First-principles data

B1WC predicts that a neutral H vacancy in HCoO2 [R-3m] (64-atom cell) has a net spin moment of the cell of 1 μB.
HSE06+D3(BJ) predicts that a nanosheet of Ti2Sn3S6Se4 [C2/m] (thickness of 2 layers) has a calculated band gap of 0.0 eV.
HSE gives the (110) face of Sr4ZnIn [P4/mmm] (11.2-Å-thick slab) a density of states within about 0.2 eV of the Fermi level of 0.680 states/eV per atom.
MS1 gives neutral Hf_i in HfAuAl [F-43m] (pure-element reservoirs, 48-atom supercell) (remark: doubtful: it includes the strain energy of another functional's geometry) a formation energy of 1.9 eV.
GGA-PBEsol gives the (10-10) face of AlGeO3 [P-31m] (12.6-Å-thick slab) an ionization potential of 6.6 eV.
MACE-MPA-0 (machine-learned potential) gives Cd_In in FePd6In [P4/mmm] (site fraction 1/4) a substitution energy of 0.8 eV.
GGA-PBEsol predicts that Al_Ni in Ni3Si [P63/mmc] (site fraction 1/18) has a density of states within about 0.4 eV of the Fermi level of 0.616 states/eV per atom.
r²SCAN gives neutral V_Pd (next to 2 Au, 4 In and 6 Pd) in Pd5AuIn2 [I4/mmm] (32-atom host supercell) a mean outward shift of the defect site's first shell of neighbours of -0.035 Å and a largest shift of a host atom of 0.060 Å.
r²SCAN+SOC gives WMo2Ge6 [Immm] a calculated band gap of 0.0 eV.
MS1 predicts that the (110) face of Ti3Rh2Pd [P4/mmm] (8.2-Å-thick slab) (remark: doubtful: it includes the strain energy of another functional's geometry) has a surface energy of 2.0 J/m2.
r²SCAN predicts that I_Te in SbGaS2Te [Cc] (site fraction 1/6) (remark: doubtful: it includes the strain energy of another functional's geometry) has a substitution energy of 0.1 eV.
HSE predicts that the (100) face of Pd3Ni [I4/mmm] (7.6-Å-thick slab) (remark: doubtful: the cells may be in different spin or electronic states, so their differences needn't come from the stated change) has a magnetic moment of 0.5 μB/atom.
GGA-PBEsol predicts that Hg_Al (site 1 of 3) in ScAl2N3 [P-6m2] (site fraction 1/12) has a net spin moment of the cell of 0.999 μB and a largest spin moment on one atom of 0.181 μB.
r²SCANh predicts that Hf2VSnS8 [P2/m] has a largest spin moment on one atom of 1.169 μB.
r²SCAN predicts that a neutral S vacancy in NiAlS2 [I-42d] (32-atom cell) has a spin polarisation near the Fermi level of -99.00 %, a net spin moment of the cell of 8 μB and a largest spin moment on one atom of 1.119 μB.
HSE predicts that Ni substituting for Si in SrRhCoSi2 [I-4m2] (1 in 10) has a density of states within about 0.4 eV of the Fermi level of 0.310 states/eV per atom.